Computed values

- Zn2Mg3O5 [Immm, No. 71], pressurized to 6 GPa: r2SCAN longest distance from Zn to its first shell of neighbours 2.129 Å, change in volume -3.081 %
- ZnC4H4SeS3 [P1, No. 1], pressurized to 2 GPa: PBEsol longest distance from Zn to its first shell of neighbours 2.402 Å, change in volume -9.291 %
- Zn3Se2Te [Imm2, No. 44]: r2SCAN longest distance from Zn to its first shell of neighbours 2.634 Å
- Zn2Ag4CaSr5 [C2/m, No. 12], pressurized to 2 GPa: r2SCAN longest distance from Zn to its first shell of neighbours 3.285 Å, change in volume -5.550 %